{"formula": "Si(100)-(2×1):H with one H bonded to each Si of every dimer", "case": "band of the Si-H stretch of SiH bonded to three Si (2 modes per cell) at the reacting site before the step Si-H* + MoO2Cl2 → Si-MoO2Cl* + HCl, 1.2 nm² per periodic cell", "xc": "rev-vdW-DF2", "ω_harm (intensity-weighted mean) [cm-1]": 2081}
{"formula": "α-cristobalite SiO2(101) with 4.9 single silanols per nm²", "case": "band of the symmetric C-H stretch of CH3 bonded to C (6 modes per cell) at the reacting site after the step O-H* + Mo(NtBu)2(NMe2)2 → O-Mo(NtBu)2(NMe2)* + HNMe2, 1.6 nm² cell", "xc": "DFT (PBEsol)", "remark": "such values missed their lab check in r2SCAN+rVV10; the product may have lower forms", "ω_harm (intensity-weighted mean) [cm-1]": 2951}